Calculations on K5H3F2 in C2/m with r2SCAN (remark: doubtful) yield a mh* (harmonic average over directions) of 1.966 m_0. Calculations on InGa4NAs4 in R3m with HISS (remark: doubtful: the gap is so narrow that the bands may be inverted) yield a mh* (harmonic average over directions) of 0.113 m_0. With TASK, we obtain for a nanosheet of SrPbZn2O2S2 in P3m1 (1 layer) a mh* (harmonic average over directions) of 0.434 m_0. Calculations on Sr2SiO4 in P21/m with SCAN+rVV10 (remark: doubtful) yield a mh* (harmonic average over directions) of 3.257 m_0. Calculations on a nanosheet of Hf3PtS8 in P2/m (1 layer) with TASK yield a mh* (harmonic average over directions) of 0.573 m_0. With mBEEF, we obtain for K2AuI5 in C2/m (remark: doubtful) a mh* (harmonic average over directions) of 0.258 m_0. With r2SCAN+rVV10, we obtain for RbKPtTe2 in Imm2 (remark: doubtful) a mh* (harmonic average over directions) of 1.566 m_0. Calculations on Mg2MnIBr5 in Cm with r2SCAN+rVV10 (remark: doubtful) yield a mh* (harmonic average over directions) of 1.149 m_0. Calculations on Sr2InGa3O8 in R-3m with r2SCAN yield a mh* (harmonic average over directions) of 4.019 m_0, a G_VRH of 29.47 GPa, an isotropic Young's modulus in the Voigt–Reuss–Hill (VRH) scheme of 82.78 GPa, an enthalpy of mixing ΔH_mix from the Fd-3m end members SrIn2O4 and SrGa2O4 of 4.677 meV atom⁻¹, a Poisson's ratio from the Hill-averaged bulk and shear moduli of 0.405 and a polycrystalline longitudinal elastic wave velocity vl of 5.699 km/s. Calculations on YSc3Rh4Te4 in P-43m with mBEEF yield a mh* (harmonic average over directions) of 0.184 m_0 and an enthalpy of mixing ΔH_mix from the F-43m end members ScRhTe and YRhTe of 10.35 meV atom⁻¹. Calculations on a sheet of Te2Se in P63mc (2 layers) with LDA yield a mh* (harmonic average over directions) of 1.976 m_0. Calculations on a nanosheet of InGaS3 in Cmc21 (1 layer) with r2SCAN+D3(BJ) yield a mh* (harmonic average over directions) of 0.816 m_0. With LDA, we obtain for HMnCl3 in P-1 (remark: not the ground state; doubtful) a mh* (harmonic average over directions) of 1.458 m_0. Calculations on MgCdZnSe3 in P63mc with LDA yield a mh* (harmonic average over directions) of 0.299 m_0. With r2SCAN-L, we obtain for a nanosheet of WMoSe2Te2 in Cm (1 layer) a mh* (harmonic average over directions) of 0.573 m_0. With SCAN, we obtain for SrCaSn in F-43m (remark: doubtful) a mh* (harmonic average over directions) of 0.564 m_0. With rVV10, we obtain for a sheet of Mg2Ga2S2Se3 in P-3m1 (2 layers) a mh* (harmonic average over directions) of 0.351 m_0. With r2SCAN, we obtain for Pb3SeSTe in C2/c (remark: doubtful) a mh* (harmonic average over directions) of 0.129 m_0. Calculations on Cs2Cd2Br5Cl in I4/mmm with LAK (remark: doubtful) yield a mh* (harmonic average over directions) of 1.201 m_0. Calculations on Cs3TlCd2Ti2O8 in P-4 with PBEsol (remark: doubtful) yield a mh* (harmonic average over directions) of 1.890 m_0. Calculations on a sheet of AlSiTe in R-3m (1 layer) with LDA+SOC yield a mh* (harmonic average over directions) of 2.893 m_0. With rVV10, we obtain for Bi2SSe2 in R3m a mh* (harmonic average over directions) of 0.331 m_0. With LDA, we obtain for GaAl4P2As3 in I-4m2 a mh* (harmonic average over directions) of 0.242 m_0. Calculations on Zn2Cd3HgS4Se2 in P1 with PBEsol yield a mh* (harmonic average over directions) of 0.228 m_0 and an enthalpy of mixing ΔH_mix from the P1 end members Cd3Hg3S4Se2 and Zn3Cd3S4Se2 of -4.314 meV atom⁻¹. With PBEsol, we obtain for HgIn2PbCl4 in C2/m a mh* (harmonic average over directions) of 0.491 m_0. Calculations on Fr4RbBr5 in Immm with HISS (remark: doubtful) yield a mh* (harmonic average over directions) of 1.691 m_0. Calculations on CsRbPtC2 in P3m1 with HSE06 (remark: doubtful) yield a mh* (harmonic average over directions) of 0.419 m_0. Calculations on Sr2MgV2O8 in R-3m with PBEsol (remark: doubtful) yield a mh* (harmonic average over directions) of 1.774 m_0. With r2SCAN, we obtain for Pb2CdS2Se in P1 (remark: doubtful) a mh* (harmonic average over directions) of 0.526 m_0. Calculations on B5N4P in I-4 with r2SCAN+D4 yield a mh* (harmonic average over directions) of 0.544 m_0. With r2SCAN+rVV10, we obtain for a nanosheet of MnPd2O6 in P-31m (1 layer) a mh* (harmonic average over directions) of 5.471 m_0 and a maximum site-projected spin moment of 2.683 μ_B. With r2SCAN, we obtain for La6AgAuO12 in C2/m (remark: doubtful) a mh* (harmonic average over directions) of 2.078 m_0.